Task: estimate the r2SCAN meta-GGA result for an O vacancy holding one H (charge 0; as H on metal; the missing O was bonded to 3 Ga; nearest metals Ga at 1.8 Å, Ga at 1.9 Å, Ga at 2.2 Å, Ga at 3.3 Å and In at 3.9 Å) in amorphous In-Ga mixed oxide with a molar In-to-Ga ratio of 1:5 (remark: not checked against measurements; a learned potential made the glass; the structure isn't a minimum in HSE06; this form is never the stable one in HSE06).
Answer: rms EPR linewidth ΔB$_{rms}$ (whole pattern, In, Ga and H hyperfine structure) 561.5 mT, rms EPR linewidth ΔB$_{rms}$ (whole pattern, In, Ga and H hyperfine structure, top-contributing nucleus left out) 14.7 mT and spin delocalization (participation ratio, fraction of the ~180-atom cell) 0.031

Task: estimate the LAK on r2SCAN geometries result for an O vacancy (charge +1; the missing O was bonded to 2 In and 1 Ga; nearest metals Ga at 1.3 Å, In at 1.9 Å, In at 2.7 Å, Ga at 3.3 Å and Zn at 3.6 Å) in amorphous InGaZnO4 of low density (5.53 g/cm³) (remark: not checked against measurements; a learned potential made the glass; this form is never the stable one in HSE06).
Answer: rms EPR linewidth ΔB$_{rms}$ (whole pattern, In, Ga and H hyperfine structure) 186.6 mT, rms EPR linewidth ΔB$_{rms}$ (whole pattern, In, Ga and H hyperfine structure, top-contributing nucleus left out) 37.5 mT and spin delocalization (participation ratio, fraction of the ~170-atom cell) 0.055

Q: What does HSE06 on r2SCAN geometries give for an O vacancy holding one H (charge 0; with one electron trapped on metals) in a-In–Ga–Zn–O with cation ratio In:Ga:Zn = 2:3:1 (remark: not checked against measurements; a learned potential made the glass; such forms are almost never the stable ones; some sites may ionize in a larger cell)?
A: The total In, Ga and H hyperfine broadening of the ESR signal (1σ), average of 8 sites is 253.0 mT, the minimum standard deviation of the full EPR spectrum due to In, Ga and H hyperfine coupling among 8 sites is 65.4 mT, the square root of the second central moment of the full In, Ga and H EPR hyperfine pattern, maximum over 8 sites is 626.0 mT and the 1σ variation in the total rms hyperfine broadening of the ESR spectrum by In, Ga and H nuclei over 8 sites is 192.9 mT.

Task: estimate the LAK on r2SCAN geometries result for an O vacancy holding one H (charge 0; as H on metal; the missing O was bonded to 2 Ga; nearest metals Ga at 1.2 Å, Ga at 2.2 Å, Ga at 3.2 Å, Ga at 3.5 Å and Ga at 3.5 Å) in Ga$_{2}$O$_{3}$ in the amorphous phase (remark: not checked against measurements; a learned potential made the glass; this form is never the stable one in HSE06).
Answer: rms EPR linewidth ΔB$_{rms}$ (whole pattern, In, Ga and H hyperfine structure) 63.6 mT, rms EPR linewidth ΔB$_{rms}$ (whole pattern, In, Ga and H hyperfine structure, top-contributing nucleus left out) 9.8 mT and spin delocalization (participation ratio, fraction of the ~180-atom cell) 0.026

Task: estimate the r2SCAN meta-GGA result for interstitial H (charge 0; as H on metal; nearest metals Zn at 1.7 Å, Zn at 2.4 Å, Ga at 2.6 Å, Zn at 2.9 Å and Ga at 3.0 Å) in amorphous Ga-Zn mixed oxide with a molar Ga-to-Zn ratio of 1:1 (remark: not checked against measurements; a learned potential made the glass; this form is never the stable one in HSE06).
Answer: rms EPR linewidth ΔB$_{rms}$ (whole pattern, In, Ga and H hyperfine structure) 16.3 mT, rms EPR linewidth ΔB$_{rms}$ (whole pattern, In, Ga and H hyperfine structure, top-contributing nucleus left out) 1.2 mT and spin delocalization (participation ratio, fraction of the ~160-atom cell) 0.037

Q: What does r2SCAN meta-GGA give for an O vacancy (charge +1; the missing O was bonded to 3 Ga; nearest metals Ga at 1.6 Å, Ga at 1.9 Å, Ga at 2.4 Å, Zn at 3.5 Å and Zn at 3.7 Å) in amorphous Ga-Zn mixed oxide with a molar Ga-to-Zn ratio of 1:2 (remark: not checked against measurements; a learned potential made the glass; this form is never the stable one in HSE06)?
A: The rms EPR linewidth ΔB$_{rms}$ (whole pattern, In, Ga and H hyperfine structure) is 48.8 mT, the rms EPR linewidth ΔB$_{rms}$ (whole pattern, In, Ga and H hyperfine structure, top-contributing nucleus left out) is 33.4 mT and the spin delocalization (participation ratio, fraction of the ~160-atom cell) is 0.055.

Task: estimate the r2SCAN meta-GGA result for an O vacancy (charge +1; the missing O was bonded to 2 In and 1 Ga; nearest metals Ga at 1.8 Å, In at 2.2 Å, In at 2.2 Å, Ga at 3.3 Å and Ga at 3.5 Å) in a-In–Ga–Zn–O with cation ratio In:Ga:Zn = 1:1:2 (remark: not checked against measurements; a learned potential made the glass; it may ionize in a larger cell; this form is never the stable one in HSE06).
Answer: rms EPR linewidth ΔB$_{rms}$ (whole pattern, In, Ga and H hyperfine structure) 107.7 mT, rms EPR linewidth ΔB$_{rms}$ (whole pattern, In, Ga and H hyperfine structure, top-contributing nucleus left out) 57.5 mT and spin delocalization (participation ratio, fraction of the ~160-atom cell) 0.091

Q: What does HSE06 on r2SCAN geometries give for interstitial H (charge 0; as H on metal; nearest metals Ga at 2.0 Å, Ga at 2.4 Å, Ga at 2.9 Å, Ga at 3.0 Å and Ga at 3.0 Å) in amorphous Ga-Zn oxide (Ga:Zn = 5:1) (remark: not checked against measurements; a learned potential made the glass; this form is never the stable one in HSE06)?
A: The rms EPR linewidth ΔB$_{rms}$ (whole pattern, In, Ga and H hyperfine structure) is 20.8 mT, the rms EPR linewidth ΔB$_{rms}$ (whole pattern, In, Ga and H hyperfine structure, top-contributing nucleus left out) is 3.4 mT and the spin delocalization (participation ratio, fraction of the ~170-atom cell) is 0.021.

Task: estimate the LAK on r2SCAN geometries result for interstitial H (charge 0; as H on metal; nearest metals Zn at 1.7 Å, Zn at 1.8 Å, In at 2.9 Å, In at 3.3 Å and In at 3.5 Å) in a-In–Ga–Zn–O with cation ratio In:Ga:Zn = 2:1:2 (remark: not checked against measurements; a learned potential made the glass; the structure isn't a minimum in HSE06; this form is never the stable one in HSE06).
Answer: rms EPR linewidth ΔB$_{rms}$ (whole pattern, In, Ga and H hyperfine structure) 16.6 mT, rms EPR linewidth ΔB$_{rms}$ (whole pattern, In, Ga and H hyperfine structure, top-contributing nucleus left out) 10.1 mT and spin delocalization (participation ratio, fraction of the ~160-atom cell) 0.054

Task: estimate the HSE06 on r2SCAN geometries result for interstitial H (charge 0; as H on metal; nearest metals Zn at 1.7 Å, Ga at 1.9 Å, In at 2.9 Å, Ga at 3.1 Å and In at 3.1 Å) in a-In–Ga–Zn–O with cation ratio In:Ga:Zn = 2:2:1 (remark: not checked against measurements; a learned potential made the glass; the structure isn't a minimum in HSE06; this form is never the stable one in HSE06).
Answer: rms EPR linewidth ΔB$_{rms}$ (whole pattern, In, Ga and H hyperfine structure) 15.6 mT, rms EPR linewidth ΔB$_{rms}$ (whole pattern, In, Ga and H hyperfine structure, top-contributing nucleus left out) 7.7 mT and spin delocalization (participation ratio, fraction of the ~170-atom cell) 0.044

Q: What does HSE06 on r2SCAN geometries give for an O vacancy holding one H (charge 0; with one electron trapped on metals) in a-In–Ga–Zn–O with cation ratio In:Ga:Zn = 3:1:1 (remark: not checked against measurements; a learned potential made the glass; such forms are almost never the stable ones; most sites may ionize in a larger cell)?
A: The total In, Ga and H hyperfine broadening of the ESR signal (1σ), average of 5 sites is 350.7 mT, the minimum standard deviation of the full EPR spectrum due to In, Ga and H hyperfine coupling among 5 sites is 148.6 mT, the square root of the second central moment of the full In, Ga and H EPR hyperfine pattern, maximum over 5 sites is 506.8 mT and the 1σ variation in the total rms hyperfine broadening of the ESR spectrum by In, Ga and H nuclei over 5 sites is 144.5 mT.

Q: What does LAK on r2SCAN geometries give for an O vacancy (charge +1; the missing O was bonded to 1 In, 1 Ga and 2 Zn; nearest metals Ga at 1.8 Å, Zn at 2.2 Å, Zn at 2.3 Å, In at 2.5 Å and Zn at 3.5 Å) in amorphous In-Ga-Zn oxide (In:Ga:Zn = 2:1:3) (remark: not checked against measurements; a learned potential made the glass; this form is never the stable one in HSE06)?
A: The rms EPR linewidth ΔB$_{rms}$ (whole pattern, In, Ga and H hyperfine structure) is 59.5 mT, the rms EPR linewidth ΔB$_{rms}$ (whole pattern, In, Ga and H hyperfine structure, top-contributing nucleus left out) is 7.2 mT and the spin delocalization (participation ratio, fraction of the ~160-atom cell) is 0.053.

Q: What does LAK on r2SCAN geometries give for an O vacancy (charge +1; the missing O was bonded to 4 In; nearest metals In at 1.7 Å, In at 2.2 Å, In at 2.3 Å, In at 2.4 Å and Zn at 3.7 Å) in a-In–Ga–Zn–O with cation ratio In:Ga:Zn = 5:1:6 (remark: not checked against measurements; a learned potential made the glass; it may ionize in a larger cell; this form is never the stable one in HSE06)?
A: The rms EPR linewidth ΔB$_{rms}$ (whole pattern, In, Ga and H hyperfine structure) is 259.2 mT, the rms EPR linewidth ΔB$_{rms}$ (whole pattern, In, Ga and H hyperfine structure, top-contributing nucleus left out) is 65.6 mT and the spin delocalization (participation ratio, fraction of the ~160-atom cell) is 0.094.

Q: What does HSE06 on r2SCAN geometries give for an O vacancy (charge +1; the missing O was bonded to 1 In and 2 Zn; nearest metals In at 2.0 Å, Zn at 2.0 Å, Zn at 2.5 Å, In at 3.4 Å and In at 3.4 Å) in a-In–Ga–Zn–O with cation ratio In:Ga:Zn = 1:3:2 (remark: not checked against measurements; a learned potential made the glass; this form is never the stable one in HSE06)?
A: The rms EPR linewidth ΔB$_{rms}$ (whole pattern, In, Ga and H hyperfine structure) is 352.4 mT, the rms EPR linewidth ΔB$_{rms}$ (whole pattern, In, Ga and H hyperfine structure, top-contributing nucleus left out) is 7.5 mT and the spin delocalization (participation ratio, fraction of the ~170-atom cell) is 0.038.

Task: estimate the LAK on r2SCAN geometries result for an O vacancy (charge +1; the missing O was bonded to 1 In and 1 Ga; nearest metals Ga at 1.9 Å, In at 1.9 Å, Ga at 2.7 Å, Zn at 3.0 Å and Ga at 3.6 Å) in a-In–Ga–Zn–O with cation ratio In:Ga:Zn = 1:4:1 (remark: not checked against measurements; a learned potential made the glass; this form is never the stable one in HSE06).
Answer: rms EPR linewidth ΔB$_{rms}$ (whole pattern, In, Ga and H hyperfine structure) 169.9 mT, rms EPR linewidth ΔB$_{rms}$ (whole pattern, In, Ga and H hyperfine structure, top-contributing nucleus left out) 52.3 mT and spin delocalization (participation ratio, fraction of the ~170-atom cell) 0.047